First-principles data

formula; symmetry; case; method; result
Li2CoW2O8; P-1, triclinic; -; r²SCAN+U and HSE06; total (electronic + ionic) dielectric constant 14.0
Ca4TbO(BO3)3; Cm, monoclinic; -; r²SCAN; "Fröhlich polaron constant α of conduction electrons 2.92; electron-polaron binding energy E_b 186 meV; electron polaron effective mass 1.2 m_0; hole Fröhlich coupling constant 6.43; mean LO phonon frequency ω_LO 61 meV"
hexagonal GaS; -; temp. 300 K; r²SCAN+rVV10; "third- to second-order force ratio F_3/F_2 in percent at classical thermal displacements 16; percentage contribution of four-phonon processes to the scattering of heat-carrying phonons 11; coherence contribution to lattice thermal conductivity in percent 0.00"
InSiTe3; C2/m, monoclinic; temp. 600 K; r²SCAN+rVV10; "lattice component of thermal conductivity (κ_l) 1.2 W/m-K; phonon thermal conductivity of the isotopically pure crystal 1.2 W/m-K; polycrystalline lattice thermal conductivity (100 nm grain size) 0.86 W/m-K; lattice component of thermal diffusivity 0.90 mm²/s; constant-volume volumetric heat capacity ρc_v 1.29 MJ/(m³ K); anharmonic phonon linewidth as a percentage of phonon frequency (weighted by heat capacity) 5.1"